With r2SCAN, we obtain for Sr3MgPd8 (R3m) a distance between nearest palladium atoms of 2.69 Å, a shortest Mg–Pd bond length of 3.07 Å and a shortest Sr–Pd bond length of 3.11 Å.

Calculations on GaGe2LaO7 (No. 14) with r2SCAN yield an average Bader charge of La of 2.27 e, an average Bader charge of Ga of 2.03 e, an average Bader charge of Ge of 2.48 e and an average Bader charge of O of -1.32 e.

With r2SCAN, we obtain for ordered NbGa0.5Al0.5 (No. 11) a (ρλ)_max (worst transport axis) of 27.8 ×10⁻¹⁶ Ω m².

With r2SCAN, we obtain for Ir4MoRh (No. 65) (remark: metallic, and in good metals electrons carry most of the heat) a Pugh's ratio B/G of 1.66, a longitudinal speed of sound of 5.78 km/s, a shear sound velocity of 3.34 km/s, an average elastic wave velocity v_m of 3.71 km/s, a Debye temperature of 455 K and a minimum lattice thermal conductivity of 1.2 W m⁻¹ K⁻¹.

Calculations on F4Fr2O2Ru (No. 12) with r2SCAN shifted to the HSE06 gap yield an optical absorption edge at 1 μm⁻¹ (direct transitions only) of 3.20 eV, a calculated absorption onset relative to the band gap of 0.14 eV, an optical absorption edge at 10 μm⁻¹ (direct transitions only) of 5.01 eV, a direct-transition absorption coefficient α(589 nm) of 0.00 per μm and an ideal PCE at 0.5 μm absorber thickness (direct transitions only) of 1.3 %.

Calculations on In2TiF8 (C2/m) with r2SCAN+U+rVV10 yield a shortest Ti–F bond length of 1.87 Å and a shortest In–F bond length of 2.02 Å.

Calculations on ordered K1.5Na0.5TlBr3 (No. 12) with r2SCAN with spin–orbit coupling yield a r²SCAN bandgap including SOC of 3.70 eV.

Calculations on RuSc2Zr (No. 71) with r2SCAN yield a plasma frequency of 3.98 eV, an rms band velocity at the Fermi level of 4.33 ×10⁵ m/s, a product of resistivity and mean free path of 14.0 ×10⁻¹⁶ Ω m², a lowest plasma frequency ω_p of 3.57 eV, an ω_p,max of 4.21 eV and a best-axis ρλ of 11.8 ×10⁻¹⁶ Ω m².